formula & system & theory & remark & result \\
\hline
clean Si(111) 2×2 surface with Si adatoms & reaction Si(SiH3)4(g) → Si(SiH3)3* + SiH3* (dissociative adsorption; Si(SiH3)3 goes to the Si adatom and SiH3 to the Si rest atom) at an adatom and the nearest rest atom (bare Si and bare Si), 1.54 nm² cell & rev-vdW-DF2//r2SCAN+rVV10 & not checked against measurements & binding energy before reaction (negative if bound) -0.64 eV; energy of the product relative to the separated reactants -2.26 eV \\
α-cristobalite SiO₂(101) with a single-silanol surface concentration of 4.9 × 10¹⁴ cm⁻² & reaction In-O-H* + SiH3(NiPr2) → In-O-SiH3* + HNiPr2 (next cycle's ligand exchange; following O-H* + InMe3 → O-InMe2* + CH4 and then O-InMe2* + H2O → O-InMe(OH)* + CH4 and then O-InMe(OH)* + H2O → O-In(OH)2* + CH4; the grafted In is bonded to one O and one OH of the surface), 1.63 nm² cell & HSE06-D3(BJ)//r2SCAN+rVV10 & not checked against measurements; the starting surface has a lower form & initial-state adsorption energy ΔE_ads (negative if energetically favourable) -0.58 eV \\
β-Si₃N₄(0001) (NH₂: 6.0/nm², NH: 6.0/nm²) & reaction N-H* + In(acac)3 → N-In(acac)2* + Hacac (first ligand exchange), 1.50 nm² cell & HSE06-D3(BJ)//r2SCAN+rVV10 & not checked against measurements & initial-state adsorption energy ΔE_ads (negative if energetically favourable) -1.38 eV; energy of reaction ΔE_r (reactants and products both separated) 0.25 eV; ΔE_rxn (separated reactants → separated products, best site found) -0.08 eV; ΔE_rxn from separated reactants to products still adsorbed on the surface -0.32 eV; energy of desorption of the volatile reaction product 0.57 eV \\
monoclinic HfO₂(1̄11) bearing 2.3 terminal OH, 2.3 bridging OH and 2.3 H₂O per nm² (hydroxylated) & reaction O-H* + SiCl4 → O-SiCl3* + HCl (first ligand exchange), 1.31 nm² cell & RPBE//r2SCAN+rVV10 & not checked against measurements; includes a rearrangement of the surface; other bonds change too; that state lies past the path's highest saddle & initial-state adsorption energy ΔE_ads (negative if energetically favourable) 0.88 eV \\
hydrogen-passivated Ge(100)-2×1 surface with one hydrogen atom on each dimer atom & etch step (*Ge)2(*GeH)Ge• + SF4(g) → (*Ge)2(*GeH)GeF + SF3(g) (the dangling bond taking F from SF4), 1.28 nm² cell & HSE06-D3(BJ)//r2SCAN+rVV10 & not checked against measurements & binding energy of the reactant to the surface (negative if bound) -0.38 eV \\
diamond(100)-(2×1), with one H on each dimer atom & etch step (*C)2(*CH)CH + H(g) → (*C)(*CH)CH2 + *C• (H• breaking the C-C back bond), 1.01 nm² cell & ωB97M-V//r2SCAN+rVV10 with a CCSD(T) cluster correction & not checked against measurements & initial-state adsorption energy E_ads (negative values indicate binding) 0.03 eV; E(product) − E(separated reactants) 0.78 eV \\
hydrogen-terminated GaN(0001) surface & reaction B(C2H5)3(g) + H* → B(C2H5)2* + C2H6(g) (exchange with a surface group; the molecule's C atom bonds to the surface group's H atom, and the rest of the molecule stays on the surface) at a surface Ga atom, H on three top atoms in four, 1.05 nm² cell & ωB97M-V//r2SCAN+rVV10 & not checked against measurements & binding energy before reaction (negative if bound) -0.79 eV; E_rxn (separated products vs. separated reactants) 0.27 eV; reaction energy to the adsorbed product state, referenced to the separated reactants, before desorption -0.33 eV; desorption energy of the volatile product 0.60 eV \\
H/Ge(001)-(2×1) & reaction Si2H6(g) + H* → SiH3* + SiH4(g) (exchange with a surface group; the molecule's Si atom gives one of its own H atoms to the leaving group, and takes the surface's) at a surface Sn atom next to Ge, 2.56 nm² cell & rev-vdW-DF2//r2SCAN+rVV10 & not checked against measurements & binding energy before reaction (negative if bound) -0.33 eV; E_rxn (separated products vs. separated reactants) -0.49 eV; reaction energy to the adsorbed product state, referenced to the separated reactants, before desorption -0.65 eV; desorption energy of the volatile product 0.17 eV \\